{"compound": "AlN", "system": "(B_Al + H_i) complex, charge 0, spin 1/2, about Cs symmetry, nucleus: N with 1 B at 1.60 Å and 3 Al at 1.92 to 1.93 Å, 1.6 Å from the atom with the most spin, mean of 2 alike", "method": "DD-PBE0 on HSE06 geometries", "remark": "this charge is never the stable one", "¹⁴N isotropic hyperfine coupling constant [MHz]": 8.62, "axial part b of the ¹⁴N hyperfine interaction (A∥ = a_iso + 2b) [MHz]": 2.45, "¹⁴N nuclear quadrupole coupling constant [MHz]": 1.53, "Voronoi spin population of the atom [electrons]": 0.048}